[MnCl3(OH)]²⁻ dianion in the aqueous phase, tetrahedral, sextet | B3LYP-D4/C-PCM with 12 explicit outer waters | average Mn–Cl bond length 2.423 Å | mean manganese–oxygen distance for coordinated OH⁻ 2.008 Å | number of H-bonds donated by the solute to the outer waters 1 | number of H-bonds accepted from outer-shell waters 8